DFT results

We ran RPA@r2SCAN on Nb2MoWB2 (Pm, monoclinic) and found that its energy relative to the composition-weighted average of NbMoB and NbWB in their Cmcm forms is -0.252 meV per atom.
When neutral interstitial Pb (Pb_i) in PbVO3Cl (Pnma, orthorhombic) (48-atom cell) is calculated with PBEsol+DMFT (remark: doubtful: the result may have an error that comes from the set-up or the analysis), the largest paramagnetic-state d-shell local moment at long times is 0.967 μ_B and the largest equal-time local magnetic moment of any d shell is 1.661 μ_B.